Calculated properties

formula & symmetry & system & functional & remark & result \\
\hline
bixbyite indium oxide & #206 & F at an interstitial site (Fᵢ), μ_tot(q = +1) = 2 μB, μ_tot(q = 0) = 1 μB & HSE06 & the same atoms are lower as another defect; the host also self-traps holes; from an extrapolated curve; such barriers missed their lab check, and real ones can be far lower & classical hole capture barrier at charge 0 from the configuration coordinate diagram 0.08 eV; Marcus-theory energy barrier to hole capture, initial charge 0 0.10 eV \\
HfZrO4 & Pc & Al on Hf's site, net spin 2 μB at charge +1 and 1 μB at charge 0 & HSE06 & the same atoms are lower as another defect; the host also self-traps holes; from an extrapolated curve; such barriers missed their lab check, and real ones can be far lower & classical hole capture barrier at charge 0 from the configuration coordinate diagram 0.10 eV; Marcus-theory energy barrier to hole capture, initial charge 0 0.11 eV \\
hexagonal gallium nitride & - & complex of substitutional Sc on the Ga site and a native N interstitial (Sc_Ga–Nᵢ), μ_tot(q = +1) = 2 μB, μ_tot(q = 0) = 1 μB & HISS & from an extrapolated curve; such barriers missed their lab check, and real ones can be far lower & classical barrier to electron trapping by the defect in charge state +1, from configuration-coordinate curves 0.13 eV \\